First-principles data

A $\mathrm{C_{O}}$ center in low quartz (silica) (charge -1, spin 1/2, about C1 symmetry, nucleus: O with 2 Si at 1.60 to 1.62 Å, 3.49 Å from the atom with the most spin) was studied in r²SCAN on HSE06 geometries, where its ¹⁷O quadrupole coupling constant equals -5.33 MHz and its Voronoi atomic spin population ρ equals 0.010 electrons.
Within r²SCAN on HSE06 geometries, the ($\mathrm{Si_{Hf}}$ + $\mathrm{V_{O}}$) complex in monoclinic hafnium oxide in P2$_1$/c (charge +1, spin 1/2, on the O site with 3 Hf at a mean 2.08 Å, about C1 symmetry, nucleus: O with 3 Hf at 2.04 to 2.11 Å, 3.53 Å from the atom with the most spin) (remark: this charge is never the stable one) is found to have a ¹⁷O quadrupole coupling constant of 0.73 MHz and a Voronoi atomic spin population ρ of 0.055 electrons.